Calculated properties

Formula  Symmetry  System  Method  Remark  Result
NiAl (nickel monoaluminide)  #221  Cu-O complex (substitutional Cu and off-center substitutional O on two Ni sites), CsCl-type, supercell with 108 lattice sites  PBEsol on rescaled r2SCAN geometries  not checked against measurements; may include binding to the vacancy beside O  maximum binding energy among the configurations examined (attraction positive) 0.024 eV
Ir (iridium)  #225  Si-O complex (substitutional Si and off-center substitutional O on two Ir sites), cell with 108 lattice sites, actual separation 2.97 Å, nominal site separation 2.72 Å, 1 bridging host atom, O 3-fold coordinated to Ir  RPBE on rescaled r2SCAN geometries  the same calculation in r2SCAN missed its lab check on indium's pairs in Cu and Ag; may include binding to the vacancy beside O; the interaction reaches far, so further shells and periodic images may matter  binding energy E_b (positive values indicate an attractive interaction) 0.247 eV
one Ti atom on a free-standing 1H-MoTe2 sheet with an O impurity on one Te site of the upper surface  -  -  HSE06+rVV10 on r2SCAN+rVV10 geometries  the same calculation in r2SCAN+rVV10 missed its lab check; at its deepest site the atom has taken the place of one Mo, which it pushed off  binding energy at the most stable site, relative to the free atom (positive = bound) 5.49 eV; energy of the most strongly bound site measured from the adatom state on the pristine sheet -3.66 eV
single K atom on free-standing monolayer 1H-MoSe2 with a V_MoSe6 vacancy complex (one Mo and its six Se neighbours missing)  -  -  RPBE on r2SCAN+rVV10 geometries  the same calculation in r2SCAN+rVV10 missed its lab check; the empty opening is metastable  binding energy at the most stable site, relative to the free atom (positive = bound) 3.07 eV; transition-state energy for penetration relative to the free atom -2.04 eV; energy of the most strongly bound site measured from the adatom state on the pristine sheet -2.20 eV; energy difference between the penetration transition state and an adatom on the pristine sheet, positive if the transition state is higher -1.17 eV
one F atom on free-standing graphene with a divacancy whose 4 rim atoms are replaced by N  -  -  rev-vdW-DF2 on r2SCAN+rVV10 geometries  barely checked against measurements  binding energy at the most stable site (relative to the free atom, positive if bound) 2.05 eV; ΔE relative to ½ F2, deepest site -0.88 eV; deepest-site energy with respect to the adsorbed atom on the undefected layer -0.16 eV
one oxygen atom on free-standing monolayer hexagonal BN with a four-atom pore made by removing one B and its three neighbours  -  -  r2SCAN+rVV10  barely checked against measurements  binding energy at the most stable site (relative to the free atom, positive if bound) 9.36 eV; ΔE relative to ½ O2, deepest site -6.56 eV; deepest-site energy with respect to the adsorbed atom on the undefected layer -7.82 eV
one Sc atom on a free-standing 1H-WSe2 sheet with an O impurity on one Se site of the upper surface  -  -  r2SCAN+rVV10  this method missed its lab check  binding energy at the most stable site, relative to the free atom (positive = bound) 3.06 eV; transition-state energy for penetration relative to the free atom -0.08 eV; energy at the most stable site relative to bulk Sc 1.13 eV; transition-state energy of through-layer migration, bulk scandium as reference 4.11 eV; energy of the most strongly bound site measured from the adatom state on the pristine sheet -1.48 eV; energy difference between the penetration transition state and an adatom on the pristine sheet, positive if the transition state is higher 1.50 eV
one Zr atom on a free-standing octahedral (1T) HfSe2 monolayer missing one Se atom from its upper face  -  -  HSE06+rVV10 on r2SCAN+rVV10 geometries  the same calculation in r2SCAN+rVV10 missed its lab check; a site away from the opening is lower  binding energy at the most stable site, relative to the free atom (positive = bound) 5.24 eV; energy of the most strongly bound site measured from the adatom state on the pristine sheet -0.48 eV